DFT results

With r2SCAN meta-GGA, we obtain for monoclinic ZrRhAlO5 [P2_1/c, monoclinic] a formation energy of -2.67 eV per atom.
Calculations on Rb2K2ZrPo4 [Pnma] with r²SCAN+rVV10 yield a formation energy of -1.02 eV per atom.
With r2SCAN meta-GGA, we obtain for orthorhombic TaSiN3 [Pca2_1, orthorhombic] a formation energy of -1.08 eV per atom.
Calculations on orthorhombic VMnAgO4 [Pnma, orthorhombic] with r²SCAN+U yield a formation energy of -1.89 eV per atom.
With r2SCAN meta-GGA, we obtain for monoclinic TaCO4 [P2_1/c, monoclinic] a formation energy of -2.26 eV per atom.
Calculations on W4Si3 [P4/nmm] with r2SCAN meta-GGA yield a formation energy of -0.18 eV per atom.
With r²SCAN+U, we obtain for monoclinic MoCrO4 [C2/m, monoclinic] a formation energy of -2.11 eV per atom.
Calculations on tetragonal Nb6MnO4 [P4/mmm, tetragonal] with r2SCAN meta-GGA yield a formation energy of -1.56 eV per atom.